Calculated properties

At the G0W0@r2SCAN + r2SCAN relaxation energies level, Ta on Zn's site in Zn4SeS3 (P-43m) (an ordered alloy) (remark: spin-orbit coupling matters here, and is left out; less sure for a partly filled d or f shell; an unsure finite-size correction; the host's gap may be too narrow; not converged with the cell's size; not checked against measurements) shows a (3+/2+) charge transition level above the VBM of 0.98 eV.
At the HSE06 hybrid DFT level, the point defect Mo_{Al} in sapphire (aluminium oxide) (net spin 2 μB at charge +1 and 3 μB at charge 0) shows a (1+/0) charge transition level above the VBM of 3.45 eV and a (1+/0) charge transition level below the CBM of 4.67 eV.
At the r2SCAN+rVV10 on r2SCAN geometries level, an extra La atom in amorphous CaMgSi2O6 (mean over cells' lowest sites) (remark: not checked against measurements; a learned potential made the glass) shows a (3+/1+) charge transition level above the VBM of 3.12 eV.
At the DD-RSH-CAM level, interstitial W in rutile MgF2 (P42/mnm) (remark: a lower state may be missing; spin-orbit coupling matters here, and is left out; less sure for a partly filled d or f shell; an unsure finite-size correction; the carriers may be the host's own; a charge may not be stable; the host's gap may be too wide; this method missed its lab check) shows a (6+/5+) charge transition level above the VBM of 2.68 eV and a (6+/5+) charge transition level below the CBM of 11.53 eV.
According to HSE06 hybrid DFT, the point defect Bi_{Ta} in orthorhombic tritantalum pentanitride (Ta₃N₅) (Cmcm, No. 63) (on the 4c site with 6 N neighbours at a mean 2.08 Å) (remark: spin-orbit coupling matters here, and is left out) has a (4+/0) charge transition level above the VBM of 0.60 eV, a (4+/0) charge transition level below the CBM of 1.67 eV, a (0/2−) charge transition level above the VBM of 1.38 eV and a (0/2−) charge transition level below the CBM of 0.89 eV.
According to HSE06 hybrid DFT, the point defect Mo_{Ta} in Aurivillius-phase SBT (Cmc2₁, No. 36) (remark: less sure for a partly filled d or f shell; the host's gap is unsure) has a (1+/0) charge transition level above the VBM of 2.45 eV, a (1+/0) charge transition level below the CBM of 1.31 eV, a (0/1−) charge transition level above the VBM of 3.41 eV and a (0/1−) charge transition level below the CBM of 0.35 eV.
At the r2SCAN with HSE06 band edges level, interstitial W in Zn2SnO4 (P4122) (remark: a lower state may be missing; the guest may have taken a host atom's site; spin-orbit coupling matters here, and is left out; less sure for a partly filled d or f shell; an unsure finite-size correction; the host's gap may be too narrow) shows a (6+/5+) charge transition level above the VBM of 0.85 eV and a (6+/5+) charge transition level below the CBM of 2.42 eV.
According to HISS, the point defect Si_{Hf} in orthorhombic hafnium dioxide (HfO₂) (Pca2₁, No. 29) (net spin 1 μB at charge +1 and 0 μB at charge 0) (remark: this method missed its lab check) has a (1+/0) charge transition level above the VBM of 1.49 eV and a (1+/0) charge transition level below the CBM of 5.48 eV.
According to HSE06 hybrid DFT, Ag on Nb's site in ferroelectric LiNbO3 (R3c) (remark: less sure for a partly filled d or f shell; the host's gap is unsure) has a (4+/3+) charge transition level above the VBM of 0.99 eV, a (4+/3+) charge transition level below the CBM of 4.14 eV, a (3+/0) charge transition level above the VBM of 1.51 eV, a (3+/0) charge transition level below the CBM of 3.62 eV, a (2−/3−) charge transition level above the VBM of 2.27 eV and a (2−/3−) charge transition level below the CBM of 2.86 eV.
According to r2SCAN+rVV10, Hf on Pt's site in free-standing monolayer 1T-PtSe2 (remark: such values missed their lab check) has a (1+/0) charge transition level above the VBM of -0.17 eV, a (1+/0) charge transition level below the CBM of 1.74 eV, a defect level ε(+1/0) with respect to the vacuum level of -6.12 eV, a (0/1−) charge transition level above the VBM of 1.87 eV, a (0/1−) charge transition level below the CBM of -0.29 eV and a defect level ε(0/-1) with respect to the vacuum level of -4.08 eV.
According to HSE06 hybrid DFT, vanadium (V, which isn't a vacancy) on Pb's site in PbZrO3 (Pbam) (on the 4h site with 8 O neighbours at a mean 2.73 Å) (remark: less sure for a partly filled d or f shell; the host's gap is unsure; this method missed its lab check) has a (3+/1+) charge transition level above the VBM of 1.88 eV, a (3+/1+) charge transition level below the CBM of 2.04 eV, a (1+/0) charge transition level above the VBM of 2.55 eV, a (1+/0) charge transition level below the CBM of 1.37 eV, a (0/2−) charge transition level above the VBM of 3.55 eV and a (0/2−) charge transition level below the CBM of 0.38 eV.
At the HSE06 hybrid DFT level, the point defect Bᵢ in cubic MgZn₇Se₈ (F-43m, No. 216) (an ordered alloy) (remark: a lower state may be missing; the guest may have taken a host atom's site; the host's gap may be too narrow; this method missed its lab check) shows a (3+/1+) charge transition level above the VBM of 1.08 eV and a (3+/1+) charge transition level below the CBM of 1.41 eV.
At the r2SCAN meta-GGA level, an additional lanthanum atom in the amorphous GeO₂ matrix (mean over cells' lowest sites) (remark: not checked against measurements; a learned potential made the glass) shows a (3+/1+) charge transition level above the VBM of 1.49 eV.
At the r2SCAN meta-GGA level, the point defect Hᵢ in zinc telluride (ZnTe) (net spin 1 μB at charge 0 and 0 μB at charge -1) (remark: one charge is never the lowest (negative U); this method missed its lab check) shows a (0/1−) charge transition level above the VBM of 0.42 eV and a (0/1−) charge transition level below the CBM of 1.38 eV.
According to r2SCAN meta-GGA, Y-site vanadium in C-type yttrium(III) oxide (on the Y site with 6 O neighbours at a mean 2.28 Å, net spin 1 μB at charge +3 and 0 μB at charge +2) (remark: one charge would lose its carrier to a band; the host itself traps this carrier about as well; this method missed its lab check) has a (3+/2+) charge transition level above the VBM of -0.39 eV and a (3+/2+) charge transition level below the CBM of 5.06 eV.
According to DD-r2SCAN, the point defect Ga_{Zr} in monoclinic zirconium oxide (net spin 3 μB at charge +2 and 2 μB at charge +1) (remark: the same atoms are lower as another defect; the host itself traps this carrier about as well) has a (2+/1+) charge transition level above the VBM of 0.70 eV and a (2+/1+) charge transition level below the CBM of 5.31 eV.